DFT results

r2SCAN+rVV10 gives Te-site Sb (Sb_Te) (site 3 of 6) in Cd4Zn3SeTe6 in R3m, No. 160 (1 of 18 replaced) (remark: doubtful: the moment doesn't fit the electron count, so bands are partly filled on this k-mesh) a net spin moment of the cell of 0.556 μB and a largest spin moment on one atom of 0.109 μB.

LDA+U gives Cu-site Pd (Pd_Cu) in Ba3Sc2Cu2O5S2 in I4/mmm, No. 139 (1 of 4 replaced) (remark: doubtful: the moment doesn't fit the electron count, so bands are partly filled on this k-mesh) a net spin moment of the cell of 0.583 μB and a largest spin moment on one atom of 0.194 μB.

LDA gives a neutral Zn-on-Te antisite in Zn4Se3Te in I-42m (32-atom cell) (remark: doubtful: a missing or small moment may come from starting with too little spin, or none) a net spin moment of the cell of 0.000 μB and a largest spin moment on one atom of 0.000 μB.

WC gives a neutral Lu vacancy defect (v_Lu) in LuAlO3 in Imma, No. 74 (40-site supercell) a net spin moment of the cell of 3 μB and a largest spin moment on one atom of 0.627 μB.

PBEsol gives Os substituting for Fe (13-fold site) in Fe5Al8 in I-43m (1 in 10) (remark: doubtful) a net spin moment of the cell of 14.27 μB.

PBEsol+SOC predicts that Pt substituting for Au (site 1 of 3) in ScAu3O6 in P-1 (1 in 9) (remark: doubtful: the moment doesn't fit the electron count, so bands are partly filled on this k-mesh) has a net spin moment of the cell of 0.788 μB, a largest spin moment on one atom of 0.331 μB and a largest orbital moment on one atom, in size of 0.193 μB.

PBEsol gives a neutral P vacancy defect (v_P) in Sr3Ca3As4P2 in P-62m, No. 189 (36-site supercell) (remark: doubtful) a net spin moment of the cell of 0.251 μB and a largest spin moment on one atom of 0.020 μB.

r2SCAN gives Rh-site Fe (Fe_Rh) (next to 12 Rh) in TaRh7 in Fm-3m, No. 225 (1 of 28 replaced) (remark: doubtful) a net spin moment of the cell of 0.600 μB.

LDA gives Ti-site Nb (Nb_Ti) in anatase TiO2 in I4_1/amd, No. 141 (-1% equibiaxial strain parallel to (001), Nb doping level 25%) (remark: doubtful) a net spin moment of the cell of 0.064 μB and a largest spin moment on one atom of 0.018 μB.

r2SCAN+D3(BJ) gives O-site P (P_O) (site 1 of 4) in vesignieite (BaH2Cu3V2O10) in C2/m, No. 12 (1 of 20 replaced) (remark: not the ground state) a net spin moment of the cell of 3 μB and a largest spin moment on one atom of 0.699 μB.

r2SCAN predicts that O-site N (N_O) (site 2 of 2) in BaSnO3 in I4/mcm, No. 140 (1 of 18 replaced) (remark: doubtful) has a net spin moment of the cell of 1 μB and a largest spin moment on one atom of 0.588 μB.

HSE06 predicts that a neutral Y vacancy defect (v_Y) in YNiO3 in R-3c, No. 167 (40-site supercell) has a net spin moment of the cell of 5 μB and a largest spin moment on one atom of 1.147 μB.

PBEsol gives P-site Si (Si_P) (site 5 of 5) in In4Al2P5Sb in P1, No. 1 (1 of 10 replaced) (remark: doubtful: the k-mesh, or the interpolation on it, may be too coarse) a net spin moment of the cell of 0.330 μB and a largest spin moment on one atom of 0.070 μB.

PBEsol predicts that a neutral Au-on-Se antisite in Cs5AuO2Se in P4/mmm (36-atom cell) has a net spin moment of the cell of 0.994 μB and a largest spin moment on one atom of 0.071 μB.

r2SCAN+rVV10 predicts that Pb-site In (In_Pb) in Rb2CdPb in Cmcm, No. 63 (1 of 8 replaced) has a net spin moment of the cell of 1 μB.

PBEsol gives Sc-site Hf (Hf_Sc) in Rb2YScSe4 in P2/m, No. 10 (1 of 4 replaced) (remark: doubtful) a net spin moment of the cell of 0.093 μB and a largest spin moment on one atom of 0.013 μB.

PBEsol gives a neutral O vacancy (next to 1 Ni and 2 Te) in NiTeO4 in Imma (24-atom cell) (remark: not the ground state) a net spin moment of the cell of 8 μB and a largest spin moment on one atom of 1.524 μB.

CAM-B3LYP gives Cu-site Sn (Sn_Cu) in chalcopyrite CuAlS2 (1 of 10 replaced) a net spin moment of the cell of 1 μB and a largest spin moment on one atom of 0.290 μB.

PBEsol predicts that As-site S (S_As) (next to 3 Al and 1 In) in In2Al2P3As in R3m, No. 160 (1 of 6 replaced) (remark: doubtful) has a net spin moment of the cell of 0.343 μB and a largest spin moment on one atom of 0.018 μB.

LDA predicts that a neutral Cd vacancy (site 1 of 2) in Mg2Cd2S3Te in R3m (32-atom cell) (remark: doubtful) has a net spin moment of the cell of 0.000 μB.

PBEsol predicts that O-site N (N_O) (2-fold site) in SrH2PbO2Br2 in Cm, No. 8 (1 of 16 replaced) has a net spin moment of the cell of 1 μB.

rMS-RPBEl predicts that V substituting for Sn in CdSnPSb in I212121 (1 in 8) has a net spin moment of the cell of 1.027 μB and a largest spin moment on one atom of 1.648 μB.

HISS gives Nb-site Ti (Ti_Nb) (site 2 of 2) in Nb3MnSe6 in P6_322, No. 182 (1 of 12 replaced) a net spin moment of the cell of 16.02 μB and a largest spin moment on one atom of 4.392 μB.

PBEsol gives Cl-site O (O_Cl) in Cs2SeF2Cl4 in I4/mmm, No. 139 (1 of 16 replaced) a net spin moment of the cell of 1 μB and a largest spin moment on one atom of 0.279 μB.